DFT results

Crystal	System	Functional	Remark	Vacancy binding energy, E_b, with a neighbouring Ir vacancy (positive if attractive) [eV]	E_m (hop into adjacent Ir vacancy) [eV]
Sn on Ir's site in amorphous Ir45Ta55	mean over sites	PBEsol on r2SCAN geometries	not checked against measurements; a learned potential made the glass; only 2 sites gave a value; sites were chosen for an easy hop of the host's atom	0.06	0.44